Computed values

## orthorhombic BaCaMgP2 (barium calcium magnesium phosphide) (Cmc2_1, no. 36), pair: Ba Ca
PET-MAD, in a cluster expansion on structures that the potential relaxed and DFT didn't results
remark: or higher
T for full site disorder (MLIP-based CE): 4000 K

## orthorhombic V6Mo5Rh intermetallic (Immm, no. 71), pair: Mo V
PET-OMATPES, in a cluster expansion on structures that the potential relaxed and DFT didn't results
remark: or higher
T for full site disorder (MLIP-based CE): 4000 K